Calculated properties

According to SevenNet-l3i5 (machine-learned potential), GeSO3 (P21/m) (remark: doubtful: it relaxed to a cell whose proportions differ from the given one's by over 8%) has a bulk modulus B of 11 GPa.
According to r2SCAN meta-GGA, GeNV3 (Cmcm) has a distance from germanium to the furthest atom in its first coordination sphere of 2.570 Å.
When Ta3AlC2 (P63/mmc) is measured, a = 3.09, c = 19.16 Å and the density is 12.2 g/cm³ (theoretical density from lattice parameters). According to GGA-PBEsol, Ta3AlC2 (P63/mmc) has a lattice constant a of 3.076 Å, a lattice parameter c of 19.14 Å, a mass density of 12.58 g/cm^3, an average distance from each atom to its closest neighbor of 2.292 Å, a shortest Al–neighbor distance in the first coordination shell of 2.844 Å and a distance from aluminum to the furthest atom in its first coordination sphere of 3.076 Å.
According to PET-MAD-S 1.6 (machine-learned potential), AlB2-type lutetium diboride (-1.5% biaxial strain in the (0001) plane, other dimensions held) has an energy difference ΔE with respect to the unstrained lattice of 5.827 meV per atom and a half-trace of the in-plane stress tensor (compression negative) of -5.816 GPa.
At the PBE+D3(BJ) level, In4SSeTe2 (P3m1) shows a volume per atom of 30.9 Å³/atom.
At the GGA-PBE level, AgNiSi4 (P4/mmm) shows a computed band gap of 0.00 eV.
According to GGA-PBEsol, CaO4Zn3 (R3m) (-3.6% uniaxial strain along [11-20]) has a volume per atom of 12.5 Å³/atom.
At the GGA-PBE level, Ba2TiRuO6 (P4/mmm) (at 2 GPa) (remark: doubtful) shows a maximum atom-resolved spin moment of 0.458 μ_B.
According to PET-MAD-S 1.6+D3(BJ) (machine-learned potential), indium monotelluride (C2/m) (on the lattice of InSe) (remark: without LO-TO splitting) has a highest phonon wavenumber at q = 0 (without LO–TO splitting) of 237 cm-1.
At the PBE+U level, Mn6NaO8Y (R3) shows a net magnetization of 0.00 μ_B/atom.
According to PET-MAD-S 1.6 (machine-learned potential), HfTi2O6 (C222) (at 2 GPa) has a volume per atom of 20.7 Å³/atom.
At the GGA-PBE level, an atomically thin sheet of ordered W0.5Mo0.5O3 (+1.6% biaxial strain in its plane) (remark: doubtful) shows an electron affinity of 6.72 eV.